DFT results

With LAK on r2SCAN+rVV10 geometries, we obtain for nitrogen-doped 2H-MoS2 (P63/mmc) at a doping level of 7.7×10²⁰ atoms/cm³ (2.08% S-site substitution) (layered bulk, neutral dopants in a periodic supercell, undoped r2SCAN+rVV10 lattice parameters, without SOC) (remark: not checked against measurements) a spectral weight of the unfolded band at the Fermi surface of 56 %, a N character of the band at the Fermi surface of 10 % and a replaced-atom character of the undoped band at the Fermi surface of 0.6 %. With TASK on r2SCAN geometries, we obtain for GaP (F-43m) with 6.25% of the P atoms replaced by Ge (1.5×10²¹ cm⁻³) (without spin-orbit coupling, periodic arrangement of neutral dopant atoms, undoped bulk r2SCAN cell dimensions) (remark: not checked against measurements) a spectral weight of the unfolded band at the Fermi surface of 64 %, a Ge character of the band at the Fermi surface of 16 % and a replaced-atom character of the undoped band at the Fermi surface of 4.6 %.